Within HSE06, the (10-10) surface of MnFeSi [P-62m] (16.4 Å film) (remark: doubtful: it includes the strain energy of another functional's geometry) is found to have a surface energy σ of 1.94 J/m^2. Within r²SCAN, a (001)-oriented monoclinic Ag₈Zn₂Ga surface [#12] (film 12.2 angstroms in thickness) is found to have a surface energy σ of 1.14 J/m^2. a (110)-oriented tetragonal Ta₅Pd surface [#123] (film 9.3 angstroms in thickness) was studied in LDA (remark: doubtful: it includes the strain energy of another functional's geometry), where its surface energy σ equals 2.83 J/m^2. a (110)-oriented tetragonal cadmium telluride surface [#136] (film 8.4 angstroms in thickness) was studied in r²SCAN, where its surface energy σ equals 0.83 J/m^2. a (101)-oriented tetragonal YHfCu₄ surface [#123] (film 9.3 angstroms in thickness) was studied in SG4 (remark: doubtful: it includes the strain energy of another functional's geometry), where its surface energy σ equals 1.92 J/m^2. Within r2SCAN+D3(BJ)-ATM, a (100)-oriented monoclinic beryllium diphosphide surface [#14] (film 7.9 angstroms in thickness) is found to have a surface energy σ of 0.93 J/m^2. a (101)-oriented α-cristobalite silica surface (film 12.3 angstroms in thickness) was studied in PET-MAD-S 1.6+D3(BJ) (machine-learned potential), where its surface energy σ equals 0.77 J/m^2. Measurements on SiO2 (amorphous) find a mean surface energy of 0.259 J/m² (296 K, surface enthalpy, dried precipitated silica gel, heat of solution calorimetry). Within BEEF-vdW, a (112̄0)-oriented trigonal NaCuBrI surface [#156] (film 6.5 angstroms in thickness) (remark: doubtful: it includes the strain energy of another functional's geometry) is found to have a surface energy σ of 0.12 J/m^2. Within HSE06, the (110) surface of Sc6S5 [C2/m] (10.3 Å film) (remark: doubtful: it includes the strain energy of another functional's geometry) is found to have a surface energy σ of 1.15 J/m^2. Within GGA-PBEsol, a (112̄0)-oriented hexagonal ruthenium trioxide surface [#182] (film 4.7 angstroms in thickness) is found to have a surface energy σ of 0.77 J/m^2. a (001)-oriented tetragonal Cs₂CaF₄ surface [#139] (film 22.1 angstroms in thickness) was studied in r²SCAN, where its surface energy σ equals 0.16 J/m^2. Within HSE06, a (112̄0)-oriented hexagonal Co₂PdNi surface [#187] (film 5.1 angstroms in thickness) (remark: doubtful: it includes the strain energy of another functional's geometry) is found to have a surface energy σ of 1.11 J/m^2. The (100) surface of Zr3Cu4Al2 [C2/m] (8.7 Å film) was studied in r²SCAN, where its surface energy σ equals 1.81 J/m^2. Within LDA, the (110) surface of ScTi4Rh5 [P4/mmm] (8.4 Å film) (remark: doubtful: it includes the strain energy of another functional's geometry) is found to have a surface energy σ of 2.31 J/m^2. a (112̄0)-oriented trigonal MgPb₂S₂Se surface [#156] (film 6.1 angstroms in thickness) was studied in GGA-PBEsol, where its surface energy σ equals 0.59 J/m^2. a (100)-oriented tetragonal Cd₄ZnTe₅ surface [#82] (film 5.1 angstroms in thickness) was studied in r2SCAN+D4 (remark: doubtful: it includes the strain energy of another functional's geometry), where its surface energy σ equals 0.49 J/m^2.